Simulation summary

Task: estimate the DFT (PBE) result for L12 FePd3.
Answer: volume per atom 15 Å³/atom

Q: What does PET-OMat-S (machine-learned potential) give for Li4VO4 (I-4, no. 82)?
A: The arithmetic mean of the Voigt and Reuss shear moduli is 20.52 GPa, the VRH Young's modulus is 54.86 GPa, the C11 is 72.08 GPa, the C12 is 39.95 GPa, the C13 is 49.69 GPa and the C33 is 88.64 GPa.